Computed values

Within r²SCAN+rVV10, BaPt2SnBi (space group P21/m) is found to have a mean Bader atomic volume of barium of 25.5 Å3, a mean Bader atomic volume of platinum of 26.5 Å3, a mean Bader atomic volume of tin of 20.7 Å3 and a mean Bader atomic volume of bismuth of 25.4 Å3.
Within r²SCAN, CaPd2Zn4 (space group P42/mnm) is found to have a DOS at E_F of 0.31 per eV per atom.
Within r²SCAN, Cl3GaLi (space group #62) is found to have a bandgap (r2SCAN, SOC not included) of 4.38 eV.
Bi4HfTi (space group #97) was studied in r²SCAN+rVV10, where its principal EFG component V_zz at the Hf site equals -11.0 ×10²¹ V/m², its η_Q(Hf) equals 0.00, its unsigned quadrupole coupling constant (QCC) of Hf equals 895 MHz, its max. NQR freq. (Hf) equals 192 MHz, its principal EFG component V_zz at the Ti site equals -3.56 ×10²¹ V/m² and its η_Q(Ti) equals 0.00.
Mo5PdV6 (space group #71) was studied in r²SCAN, where its λ at the reflectance dip equals 390 nm and its minimum reflectance of the dip equals 57 %.
Within r²SCAN+rVV10, MgXe2 (space group P4/nmm) is found to have a mean atomic volume of 49 Å^3/atom.
RbSe4TaTl2 (space group #121) was studied in r²SCAN+rVV10 shifted to the HSE06 gap, where its long-wavelength index of refraction equals 2.51, its electronic contribution to the dielectric constant equals 6.32, its RI at 589 nm equals 2.74, its birefringence in the long-wavelength limit equals 0.218, its birefringence (λ = 589 nm) equals 0.285 and its Abbe value equals 8.2.
Within r²SCAN shifted to the HSE06 gap+SOC, AtPZn2 (space group #122) is found to have a long-wavelength index of refraction of 2.73, an electronic contribution to the dielectric constant of 7.47, a RI at 589 nm of 3.06, a birefringence in the long-wavelength limit of 0.068, a birefringence (λ = 589 nm) of 0.108 and a direct absorption edge (α = 1 μm⁻¹) of 1.86 eV.
La2O (space group #123) was studied in r²SCAN, where its principal EFG component V_zz at the O site equals -1.14 ×10²¹ V/m², its η_Q(O) equals 0.00, its unsigned quadrupole coupling constant (QCC) of O equals 0.704 MHz and its max. NQR freq. (O) equals 0.211 MHz.
F5RuTl (space group #15) was studied in r²SCAN, where its CBM effective mass equals 15.00 mₑ.
Ag4Se5Sn2 (space group #166) was studied in r²SCAN+rVV10, where its resistivity–mean free path product along the worst axis equals 98.8 ×10⁻¹⁶ Ω m².
C6H4N6 (space group #14) was studied in r²SCAN+rVV10, where its calculated energy band gap equals 3.1 eV.
In2IrSr8 (space group #12) was studied in r²SCAN, where its bulk modulus K equals 22 GPa.
Within r²SCAN+U, Sr2YBiCu2O7 (space group Ima2) is found to have a principal EFG component V_zz at the Bi site of 38.6 ×10²¹ V/m², a η_Q(Bi) of 0.13, an unsigned quadrupole coupling constant (QCC) of Bi of 394 MHz, a max. NQR freq. (Bi) of 65.6 MHz, a principal EFG component V_zz at the Cu site of -10.6 ×10²¹ V/m² and a η_Q(Cu) of 0.02.
Al3CaSi (space group #107) was studied in r²SCAN, where its calcium 3d density of states at the Fermi energy per eV per calcium atom equals 0.46, its aluminum 3p density of states at the Fermi energy per eV per aluminum atom equals 0.24 and its silicon 3p density of states at the Fermi energy per eV per silicon atom equals 0.23.
Within r²SCAN+rVV10, Fr2H2Po (space group #15) is found to have a m*_h (13° off [10−1]) of 2.0 mₑ, a hole effective mass along b of 2.5 mₑ and a m*_h (14° off [101]) of 2.6 mₑ.